Calculated properties

compound & symmetry & functional & remark & result \\
\hline
PtMo$_{4}$Ta$_{5}$ & #123 & r2SCAN & - & real part of the dielectric constant at a wavelength of 633 nm -3.1; imaginary part of the dielectric function at 633 nm 26 \\
GaScSr & #129 & r2SCAN & - & V$_{zz}$ at the Sr nucleus -0.49 ×10²¹ V/m²; EFG asymmetry parameter η at the Sr site 0.00; magnitude of the Sr quadrupole coupling constant 3.64 MHz; highest NQR transition frequency for Sr 0.606 MHz; V$_{zz}$ at the Sc nucleus 2.88 ×10²¹ V/m²; EFG asymmetry parameter η at the Sc site 0.00 \\
NdFeSi2 & Cmcm & r2SCAN & metallic, and in good metals electrons carry most of the heat & bulk modulus divided by modulus of rigidity 1.48; longitudinal wave velocity 5.75 km/s; speed of sound (transverse waves) 3.43 km/s; mean sound velocity v$_{m}$ 3.80 km/s; Debye temperature θ$_{D}$ 434 K; κ$_{ph}$,min 1.0 W/(m·K) \\
Bi$_{2}$PtPdBa & #11 & r²SCAN+rVV10 & - & interband imaginary permittivity ε″ at 0.5 eV 61; interband imaginary permittivity ε″ at 0.75 eV 36; interband imaginary permittivity ε″ at 1 eV 25; interband imaginary permittivity ε″ at 1.25 eV 22; interband imaginary permittivity ε″ at 1.5 eV 16; interband imaginary permittivity ε″ at 2 eV 9.6 \\
GaFeHf$_{2}$ & #123 & r2SCAN & - & incompressibility 134 GPa \\
Zn$_{2}$Li$_{3}$ & #166 & r2SCAN & - & d$_{NN}$(Zn–Zn) 2.59 Å; nearest-neighbour Li–Zn distance 2.63 Å; d$_{NN}$(Li–Li) 2.65 Å \\
C$_{7}$H$_{14}$O$_{2}$Cl$_{2}$ & #1 & r²SCAN+rVV10 & - & energy separation between the two highest valence bands 0.09 eV \\
Cu$_{3}$RbO$_{2}$ & #164 & r2SCAN & - & magnitude of the Cu quadrupole coupling constant 37.9 MHz; highest NQR transition frequency for Cu 19.0 MHz; V$_{zz}$ at the O nucleus 0.98 ×10²¹ V/m²; EFG asymmetry parameter η at the O site 0.00; magnitude of the O quadrupole coupling constant 0.610 MHz; highest NQR transition frequency for O 0.183 MHz \\